DFT results

When Al adatom (single) on Al(111), top layer Al_3Cu in composition is calculated with r2SCAN+rVV10 (remark: the added element's arrangement is assumed), the distance to the nearest Al atom (at the easiest hop's saddle) is 2.57 Å, the height above the clean surface's outermost atom (at the easiest hop's saddle) is 1.99 Å and the magnitude of its Hirshfeld spin moment (at the easiest hop's saddle) is 0.00 μB.